DFT results

Compound & Symmetry & Case & Functional & Remark & Isotropic hyperfine coupling constant of ¹⁷⁷Hf [MHz] & ¹⁷⁷Hf anisotropic hyperfine parameter b (A∥ = a + 2b) [MHz] \\
\hline
monoclinic HfO2 & P21/c & C on O's site next to W on Hf's site, charge -1, spin 1/2, on the O site with 4 Hf at a mean 2.20 Å, about C1 symmetry, nucleus: Hf with 6 O at 2.06 to 2.24 Å and 1 C at 2.29 Å, 3.53 Å from the atom with the most spin & HSE06 hybrid DFT & hardly checked against measurements for such a metal; the isotropic part lacks core polarization & -8.89 & -0.95 \\
hafnium(IV) silicate & I4$_1$/amd, tetragonal & hydrogen interstitial complexed with fluorine at the oxygen position, charge +1, spin 1/2, about C1 symmetry, nucleus: Hf with 8 O at 2.11 to 2.27 Å, 4.11 Å from the atom with the most spin & r2SCAN on HSE06 geometries & this charge is never the stable one; the isotropic part lacks core polarization & 8.07 & 0.83 \\
hafnium zirconate & Pc, monoclinic & oxygen vacancy complexed with nitrogen at the oxygen position, polar orthorhombic phase, Hf and Zr in alternate (001) planes, charge 0, spin 1/2, on the O site with 1 Hf and 2 Zr at a mean 2.11 Å and the O site with 2 Hf and 2 Zr at a mean 2.19 Å, about C1 symmetry, nucleus: Hf with 6 O at 2.06 to 2.27 Å and 1 N at 2.15 Å, 6.39 Å from the atom with the most spin & DD-PBE0 on HSE06 geometries & the isotropic part lacks core polarization & 25.7 & 0.91 \\
theta-aluminum(III) oxide & C2/m, monoclinic & magnesium at the aluminum position complexed with hafnium at the aluminum position, charge +1, spin 1/2, on the Al site with 6 O at a mean 1.93 Å and the Al site with 6 O at a mean 1.93 Å, about C1 symmetry, nucleus: Hf with 6 O at 1.96 to 2.16 Å, part of the defect, 4.69 Å from the atom with the most spin & HSE06 hybrid DFT & HSE06, which gave the structure, may spread the hole too far; the isotropic part lacks core polarization & -0.14 & 0.03 \\